Zn2GeP2Cl2 (C2)
functional: revPBE+D3(BJ)
E_form: -0.28 eV per atom

Al2TeSe (R3m), sheet, 1 layer
functional: LDA
remark: doubtful: it includes the strain energy of another functional's geometry
E_form: -0.44 eV per atom

HfGe2Si3N8 (Pm)
functional: PBE
remark: doubtful: it includes the strain energy of another functional's geometry
E_form: -0.67 eV per atom

Ba2Bi2O2Se3 (C2/m)
functional: PBE
remark: doubtful: it includes the strain energy of another functional's geometry
E_form: -1.58 eV per atom